Hf5ZrC3N3 (space group Cm)
functional: MACE-MPA-0 (machine-learned potential)
G_Hill: 140.8 GPa
Hill-averaged Young's modulus: 359.4 GPa
highest Γ-point phonon frequency of the simulation cell: 639.7 cm^-1
ΔE_mix vs. C2/m Zr2CN and C2/m Hf2CN: -2.664 meV per atom

Ga2AlAs3 (space group Cmc2_1)
functional: PET-OMAD-S (machine-learned potential)
G_Hill: 36.09 GPa
Hill-averaged Young's modulus: 91.77 GPa
isotropic Poisson ratio (VRH): 0.271
Vickers hardness H_V from an empirical formula: 5.450 GPa
polycrystalline longitudinal sound velocity: 4.920 km s⁻¹
polycrystalline transverse sound velocity: 2.756 km s⁻¹

Li2CuAlAs2 (space group R3m)
functional: PET-MAD-S 1.6 (machine-learned potential)
G_Hill: 29.46 GPa
Hill-averaged Young's modulus: 71.51 GPa
elastic stiffness constant C11: 142.7 GPa
elastic stiffness constant C12: 34.64 GPa
elastic stiffness constant C13: 12.56 GPa
elastic stiffness constant C33: 41.70 GPa

VMn7C2 (space group P4/mmm)
functional: MACE-MPA-0 (machine-learned potential)
G_Hill: 86.17 GPa
Hill-averaged Young's modulus: 218.1 GPa
elastic stiffness constant C11: 262.1 GPa
elastic stiffness constant C12: 122.8 GPa
elastic stiffness constant C13: 71.83 GPa
elastic stiffness constant C33: 337.4 GPa